DFT results

HSE03 predicts that Hf2ZrS4Te2 in P3m1 (at 4 GPa) has a computed band gap of 0.00 eV.

DD-PBE0 gives Li$_2$H$_6$SO$_3$ in Amm2, orthorhombic a computed band gap of 5.72 eV.

HSE06+D3(BJ) predicts that MgTaI$_4$ in R$\bar{3}$m, rhombohedral (remark: doubtful: a missing or small moment may come from starting with too little spin, or none) has a computed band gap of 0.00 eV.

DD-r2SCANH gives MgZn$_3$Se$_3$Te in Amm2, orthorhombic a computed band gap of 2.65 eV.

HISS+SOC predicts that Ga$_5$Al$_2$SbAs$_6$ in R3m, rhombohedral (ε = +3% along [11$\bar{2}$0], all other strain components zero) has a computed band gap of 0.58 eV.

AM05+U predicts that LiIr2 in Fd-3m has a computed band gap of 0.00 eV.

DFT-PBEsol gives Hg$_2$STe in P$\bar{4}$m2, tetragonal ((001) plane strained biaxially by +1%) a computed band gap of 0.00 eV.

GLLB-SC predicts that Mg2STe in P3m1 (-1% uniaxial strain along [0001]) has a computed band gap of 3.48 eV.

HSEsol predicts that TeSeO$_6$ in R32, rhombohedral (2:2 superlattice) has a computed band gap of 2.40 eV.

hybrid DFT (HSE06) predicts that Sr$_2$MgTeO$_6$ in C2/m, monoclinic (fixed Sr$_2$PdTeO$_6$ cell) has a computed band gap of 3.67 eV.

hybrid DFT (HSE06) predicts that BaCu$_2$Sb$_2$ in P4/nmm, tetragonal has a computed band gap of 0.00 eV.

vdW-DF3-opt2 gives PtAu$_4$ in I4/m, tetragonal ((100) plane strained biaxially by +1.5%) a computed band gap of 0.00 eV.

DD-r2SCANH predicts that indium monosulfide (InS) in Pnnm, orthorhombic ((010) plane strained biaxially by -3%) (remark: doubtful: the result may owe much to the strain of another method's geometry) has a computed band gap of 2.01 eV. In experiments on unstrained InS (β, orthorhombic, Pnnm), the band gap is 2.07 eV (indirect).

hybrid DFT (HSE06) predicts that delafossite copper aluminum oxide in R$\bar{3}$m, rhombohedral ((10$\bar{1}$0) plane strained biaxially by +1.5%) has a computed band gap of 3.29 eV.

DFT-PBEsol gives NbPd$_5$Zn in P4/mmm, tetragonal a computed band gap of 0.00 eV.

hybrid DFT (HSE06) gives AgZn$_2$BO$_4$ in I$\bar{4}$2m, tetragonal a computed band gap of 2.12 eV.